Simulation summary

* rhombohedral SrBiSbSnO6 (space group R3, rhombohedral): HSE06 (remark: doubtful: it includes the strain energy of another functional's geometry) excess enthalpy over a mechanical mixture of R3 SrBi2SnO6 and R3 SrSb2SnO6 45.22 meV per atom